{"formula": "HfTiO4", "sg": "P-421m", "case": "neutral Li interstitial, 24-atom cell, from the pure elements", "xc": "PET-OMat-S (machine-learned potential)", "defect formation energy [eV]": -1.4}
{"formula": "TlI", "sg": "I4/mmm", "case": "neutral I vacancy, under +1% of biaxial strain in the (001) plane, 32-atom cell, I-rich", "xc": "DFT (r2SCAN)", "remark": "doubtful: it includes the strain energy of another functional's geometry", "defect formation energy [eV]": 3.2}
{"formula": "TaW2N3", "sg": "P-6m2", "case": "neutral N vacancy (next to 3 Ta and 3 W), 24-atom cell, from the pure elements", "xc": "PET-MAD-S 1.6 (machine-learned potential)", "defect formation energy [eV]": 1.4}
{"formula": "ordered Ge₀.₅Si₀.₅O₂", "sg": "I-4", "case": "neutral Ge-on-Si antisite defect, 30-atom cell, μi = μi(pure element)", "xc": "DFT-PBEsol", "remark": "doubtful: it includes the strain energy of another functional's geometry", "defect formation energy [eV]": 3.5}
{"formula": "NiCo₂V₃Si₃", "sg": "P3m1", "case": "neutral vacancy on the Si sublattice (next to 1 Co and 3 Ni), 36-atom cell, μi = μi(pure element)", "xc": "DFT-PBE", "defect formation energy [eV]": 4.0}
{"formula": "Ga₂CS", "sg": "R3m", "case": "neutral Ga self-interstitial, 28-atom cell, μi = μi(pure element)", "xc": "PW91", "remark": "doubtful: it includes the strain energy of another functional's geometry", "defect formation energy [eV]": 4.4}
{"formula": "TiSc₂SiO₇", "sg": "Cm", "case": "neutral vacancy on the O sublattice (site 4 of 5), 33-atom cell, μi = μi(pure element)", "xc": "SevenNet-0 (machine-learned potential)", "defect formation energy [eV]": 6.6}
{"formula": "Ru4GeSi3", "sg": "R3", "case": "neutral Ru vacancy (next to 1 Ge, 6 Ru and 6 Si), 32-atom cell, from the pure elements", "xc": "PET-OMAD-S (machine-learned potential)", "defect formation energy [eV]": 1.3}
{"formula": "WMoSe2Te2", "sg": "P3m1", "case": "neutral Se vacancy (next to 3 Mo), 24-atom cell, from the pure elements", "xc": "PET-OMAD-S (machine-learned potential)", "remark": "doubtful: it includes the strain energy of another functional's geometry", "defect formation energy [eV]": 3.3}
{"formula": "nickel disilicide (NiSi₂)", "sg": "Fm-3m", "case": "neutral vacancy on the Ni sublattice, 24-atom host supercell, Si-rich regime", "xc": "optB88-vdW", "remark": "doubtful: it includes the strain energy of another functional's geometry", "defect formation energy [eV]": 1.3}
{"formula": "Co2ZrSi2", "sg": "I4/mmm", "case": "neutral Zr vacancy, 25-atom cell, from the pure elements", "xc": "MACE-MPA-0 (machine-learned potential)", "defect formation energy [eV]": 4.1}
{"formula": "Sr₂CsAsCl₂", "sg": "P-6m2", "case": "neutral vacancy on the As sublattice, 24-atom cell, μi = μi(pure element)", "xc": "DFT-PBEsol", "defect formation energy [eV]": 3.2}
{"formula": "CuAl₂", "sg": "Pmmm", "case": "neutral vacancy on the Al sublattice (next to 8 Al and 4 Cu), 36-atom host supercell, Al-rich regime", "xc": "PET-OMat-S (machine-learned potential)", "defect formation energy [eV]": 0.5}
{"formula": "ordered Sn₀.₂Si₀.₈C", "sg": "R3m", "case": "neutral Sn self-interstitial, 30-atom cell, μi = μi(pure element)", "xc": "MACE-MPA-0 (machine-learned potential)", "defect formation energy [eV]": 8.7}
{"formula": "InGaSb2", "sg": "P3m1", "case": "neutral In-on-Ga antisite (site 3 of 3), 36-atom cell, from the pure elements", "xc": "MACE-MPA-0 (machine-learned potential)", "defect formation energy [eV]": 0.0}
{"formula": "GeSi₈C₃", "sg": "P3m1", "case": "neutral vacancy on the C sublattice (site 1 of 3), 36-atom cell, μi = μi(pure element)", "xc": "SevenNet-l3i5 (machine-learned potential)", "remark": "doubtful: it relaxed to a cell whose proportions differ from the given one's by over 8%", "defect formation energy [eV]": 0.1}